DFT results

Q: What does rev-vdW-DF2 give for solid Bi(C15H39N4Si3) (C15H39N4Si3 has SMILES C[Si](C)(C)[N-]CCN(CC[N-][Si](C)(C)C)CC[N-][Si](C)(C)C) (R-3 phase, molecular solid, 2 formula units in each primitive cell) (remark: this method missed its lab check on differences between like compounds; this functional's sublimation energies depend on the pseudopotentials)?
A: The static sublimation energy (no vibrations) is 140.4 kJ/mol, the sublimation enthalpy at 298 K is 136.5 kJ/mol, the energy to separate the crystal into unrelaxed molecules is 145.3 kJ/mol and the energy change of a free molecule on relaxing from its shape in the crystal is -4.9 kJ/mol.

Task: estimate the r²SCAN result for the 10 O atoms (those within 4 Å of the defect) at interstitial H (charge -1; as H on metal; nearest metals Zn at 1.7 Å, Zn at 1.8 Å, In at 3.0 Å, Ga at 3.0 Å and In at 3.2 Å) in amorphous In-Ga-Zn-O (In:Ga:Zn = 2:1:2) (remark: not checked against measurements; a learned potential made the glass; usually not the lowest form at this charge; without the cell's charged background, about 0.2 eV higher per unit of positive charge).
Answer: mean initial-state O 1s binding-energy shift (relative to the same atoms without the defect) -0.03 eV

Q: What does r²SCAN+rVV10 give for the 180° domain wall parallel to (31-40) in CuBr (wurtzite, P6_3mc) (an IDB* broken by a kink at every 3.5 cells, which steps forward by shifting these kinks along) (remark: not checked against measurements; the cell's two walls may interact; the functionals may have ended in unlike forms of the wall)?
A: The wall energy is -14.7 mJ/m².

Q: What does r²SCAN give for one impact of a neutral 5 eV H atom on bare monoclinic HfO2(-111) (incident along the normal, on a line that passes 0.80 Å from O 1.2 Å below the top and 1.59 Å from Hf 1.2 Å below the top, slab at 0 K, at the moment of the greatest force on the projectile) (remark: not checked against measurements; one trajectory, not a mean)?
A: The potential energy (relative to the slab at rest and the projectile far away) is 4.12 eV.

Q: What does r²SCAN give for an O atom (bonded to 2 In and 2 Zn at 2.00 to 2.19 Å) in amorphous In-Ga-Zn-O (In:Ga:Zn = 2:1:3) (defect-free, melt-quenched sample 7) (remark: such values missed their lab check; a learned potential made the glass)?
A: The quadrupole coupling C_Q of ¹⁷O is -3.07 MHz and the field-gradient asymmetry η is 0.85.

Task: estimate the r²SCAN-D4/SMD//B3LYP-D4 result for neutral Si–O bond hydrolysis in Si(OSiH3)F2–OSiH3 (SiO2 cluster model) in water (neat H₂O, associative path, 6 added explicit H₂O) (remark: this method missed its lab check).
Answer: Gibbs energy of the reactant complex relative to the separated reactants (25 °C) 24.8 kJ/mol, Gibbs energy of the first transition state relative to the separated reactants (Si-O forms, 25 °C) 36.5 kJ/mol, Gibbs energy of the first intermediate relative to the separated reactants (adduct, 25 °C) 14.7 kJ/mol, Gibbs energy of the second intermediate relative to the separated reactants (adduct, 25 °C) 12.0 kJ/mol, Gibbs energy of the third transition state relative to the separated reactants (Si-O breaks and H transfer, 25 °C) 39.1 kJ/mol and Gibbs energy of the product complex relative to the separated reactants (25 °C) 20.9 kJ/mol

Q: What does ωB97M-V/SMD//B3LYP-D4 give for the third transition state in the aqueous cleavage of the Si-Ge bond of SiH(GeH3)(OH)-GeH3 (a cluster model of SiGe) by OH⁻ with N(CH3)4⁺ (3 further explicit waters, etchant at 1 mol/L, its parts already together, associative path; at this point: H transfer)?
A: The intrinsic atomic orbital charge on the central Si is 1.24 e and the intrinsic atomic orbital charge on the leaving Ge is -0.09 e.

Task: estimate the DD-PBE0 on HSE06 geometries result for the Si_Ga-O_As associate in gallium arsenide (GaAs) (charge -1, spin 1/2, about Cs symmetry, nucleus: As with 4 Ga at 2.43 to 2.55 Å, 2.55 Å from the atom with the most spin, mean of 2 alike) (remark: this charge is never the stable one).
Answer: quadrupole coupling eQVzz/h of ⁷⁵As -28.6 MHz and net spin on the atom (in its Voronoi cell) 0.031 electrons

Task: estimate the ωB97X-D3(BJ) result for the ligand-exchange pathway from TiH3I + SiH4 to TiH4 + SiH3I in the gas phase.
Answer: activation entropy at 298 K and 1 bar (from separated reactants, singlet path) -140.7 J/(mol K) and zero-point contribution to the activation enthalpy (from separated reactants, singlet path) 8.0 kJ/mol

Q: What does PBE0-D3(BJ) on r²SCAN+rVV10 geometries give for the reaction Ti-O + HF → Ti-F + H-O of one molecule with one Ti-O bond in amorphous SrTiO3 (at one 1.79 Å bond picked for a low transition state, with the attacked Ti bonded to 5 O, and the leaving O to 2 Ti and 1 Sr at angles of 106° and 157° to the bond) (remark: a learned potential made the glass; the molecule falls apart with no barrier; the attacked bond doesn't fully break)?
A: The computed gap of the cell at Γ (in the product) is 5.66 eV.

Q: What does ωB97M-V/SMD//B3LYP-D4 give for the aqueous cleavage of the Si-N bond of Si(CH3)(OH)2-NHSiH3 (a cluster model of SiCN) by HF with HCl (3 further explicit waters, etchant at 1 mol/L, its parts already together, associative path) (remark: this method missed its lab check)?
A: The Gibbs energy of the reactant complex relative to the separated reactants (25 °C) is -1.7 kJ/mol, the Gibbs energy of the first transition state relative to the separated reactants (Si-F forms and H transfer, 25 °C) is 21.4 kJ/mol, the Gibbs energy of the intermediate relative to the separated reactants (adduct, 25 °C) is -12.1 kJ/mol and the Gibbs energy of the product complex relative to the separated reactants (25 °C) is -79.8 kJ/mol.

Task: estimate the harmonic transition-state theory on RPBE//rev-vdW-DF2 result for the reaction CNH2* → NH2* + C* on Mo/Si-terminated tetragonal MoSi2(110).
Answer: log10 of the forward rate constant in s⁻¹ (200 °C) 1.2, log10 of the forward rate constant in s⁻¹ (300 °C) 3.5, log10 of the forward rate constant in s⁻¹ (400 °C) 5.0 and log10 of the backward rate constant in s⁻¹ (300 °C, per site at unit coverages) 0.8

Q: What does LC-ωPBE-D3(BJ)/SMD//B3LYP-D4 give for the aqueous cleavage of the Si-N bond of Si(OH)3-NH2 (a cluster model of silicon nitride) by F⁻ (6 further explicit waters, etchant at 1 mol/L, associative path) (remark: this method missed its lab check; the change with temperature is unreliable; ωB97M-V's Si-N barriers are far below those from measured etch rates)?
A: The log10 of the Eyring rate per bond in s⁻¹ (80 °C, 1 mol/L of etchant) is 5.6.

Q: What does GGA-PBEsol give for a free-standing 2.2 nm thick (111) film of Ni in Fm-3m (11 atomic layers, 300 K, current along [10-1]) (remark: not checked against measurements)?
A: The ballistic conductance per width is 46.0 G₀/nm, the ballistic conductance per cross-sectional area is 1.62 ×10¹⁵ S/m², the ratio to the bulk's ballistic conductance per area is 0.851, the ratio to the bulk's conductivity (at the same constant relaxation time) is 0.802 and the share of the ballistic conductance in the majority spin channel is 32 %.

Task: estimate the r²SCAN on r²SCAN+rVV10 geometries result for a polar o-phase (Pca21) Hf0.5Zr0.5O2 (011) film with 12 layers of metal ions and vacuum on both sides (P along c, Hf and Zr ordered on alternate planes, 1×2 in-plane supercell, transfer of 1 O²⁻ per 75 Å² from the negative side to the positive side) (remark: not checked against measurements; the bare film is only metastable).
Answer: energy change from the bare film (per pair of charges put on the faces, negative if favorable) -3.395 eV

Task: estimate the HSE06-D3(BJ)//r²SCAN+rVV10 result for the etch reaction CuCl(s) + H2(g) → CuH(g) + HCl(g) of bulk CuCl in F-43m (remark: only r2SCAN+rVV10 has a lab check's verdict).
Answer: overall reaction energy per atom removed 3.60 eV